{"formula": "(100) Sr₂Ca₂SbBiO surface", "sg": "No. 107", "case": "11.9 Å film", "xc": "PBEsol", "electron work function [eV]": 3.16}
{"formula": "Bi₂SrO₄", "sg": "No. 166", "case": "Sn on the Bi site (Sn_{Bi}), 1 in 8", "xc": "r²SCAN+D3(BJ)", "cell length a [Å]": 3.920, "c [Å]": 29.49, "mean distance between the dopant and the closest atom [Å]": 1.930, "ΔV/V (per-atom volumes) [%]": -2.443}
{"formula": "reidite (ZrSiO₄)", "case": "Ti on the Zr site (Ti_{Zr}), 1 in 4", "xc": "MACE-MPA-0 (machine-learned potential)", "substitution energy E_sub [eV]": 2.29}
{"formula": "Pt₂Rh₂Ti₃", "sg": "No. 12", "case": "Zn on the Pt site (Zn_{Pt}), 1 in 8", "xc": "HSE06", "substitution energy E_sub [eV]": 1.24}
{"formula": "ZnFePO5", "sg": "P-1", "xc": "r2SCAN", "largest local magnetic moment (spin contribution) [μB]": 3.945}
{"formula": "Zn₄NiPtLa₂", "sg": "No. 38", "xc": "PBEsol", "V/N [Å3/atom]": 18.7}
{"formula": "SrGe₂As₂", "case": "neutral missing As atom (v_{As}) in a sheet, 35-atom cell", "xc": "PBEsol", "remark": "doubtful: the moment doesn't fit the electron count, so bands are partly filled on this k-mesh", "net magnetic moment of the simulation cell (spin only) [μB]": 0.500, "largest local magnetic moment (spin contribution) [μB]": 0.021}
{"formula": "cubic Na3PSe4", "sg": "I-43m", "case": "S substituting for Se, 1 in 16", "xc": "r2SCAN", "theoretical largest gap near EF [eV]": 1.594, "theoretical ε(lowest unoccupied) − ε(highest occupied) [eV]": 1.594}
{"formula": "TaW2Mo", "sg": "Immm", "case": "(010) surface, 8.9 Å film", "xc": "vdW-DF3-opt1", "near-Fermi-level density of states (DOS, window half-width ≈ 0.2 eV) [states/eV per atom]": 0.681}
{"formula": "Mg4Hg6Te3S5Se2", "sg": "C2", "xc": "PBEsol", "remark": "doubtful: the gap is so narrow that the bands may be inverted", "me* [mₑ]": 0.05}
{"formula": "TiHf₃C₂N₂", "sg": "No. 12", "case": "neutral missing C atom (v_{C}) (next to 6 Hf), 48-atom cell", "xc": "r2SCAN", "near-Fermi-level density of states (DOS, window half-width ≈ 0.4 eV) [states/eV per atom]": 0.257}
{"formula": "1T-PtS2", "sg": "P-3m1", "xc": "RS-DDH", "theoretical largest gap near EF [eV]": 1.065, "theoretical ε(lowest unoccupied) − ε(highest occupied) [eV]": 1.065, "experiment": "band gap 0.95 eV (layer-type structure)"}
{"formula": "Rh2InSi", "sg": "P4/mmm", "case": "Cd substituting for In, 1 in 8", "xc": "r2SCAN", "near-Fermi-level density of states (DOS, window half-width ≈ 0.4 eV) [states/eV per atom]": 0.279}
{"formula": "ZrTa2C3", "sg": "I4/mmm", "case": "(001) surface, 13.5 Å film", "xc": "r2SCAN", "near-Fermi-level density of states (DOS, window half-width ≈ 0.2 eV) [states/eV per atom]": 0.330}
{"formula": "Ge₂N₂O", "sg": "No. 8", "case": "Na on the Ge site (Na_{Ge}), 1 in 12", "xc": "DD-PBE0", "remark": "doubtful", "theoretical largest gap near EF [eV]": 2.281}
{"formula": "SnSrO₃", "sg": "No. 167", "case": "Si on the Sn site (Si_{Sn}), 1 in 8", "xc": "GW (G₀W₀@r²SCAN)", "theoretical largest gap near EF [eV]": 3.809, "theoretical ε(lowest unoccupied) − ε(highest occupied) [eV]": 3.809, "experiment": "undoped SnSrO3 (Pnma): band gap 4.16 eV"}